DFT results

Task: estimate the rev-vdW-DF2 result for LuSc$_{3}$Zn$_{2}$In$_{2}$ (#107) (remark: doubtful: it includes the strain energy of another functional's geometry).
Answer: ΔH$_{mix}$ relative to Sc$_{2}$ZnIn (P4/mmm) and Lu$_{2}$ZnIn (P4/mmm) 3.695 meV/atom